DFT results

| formula | space group | case | theory | formation energy with the Fermi level at midgap [eV] |
|---|---|---|---|---|
| Al1 Be1 La3 S7 | P63, no. 173 | Be-on-Al antisite defect (BeAl), growth conditions most conducive to defect formation | r²SCAN with HSE06 band edges | 0.19 |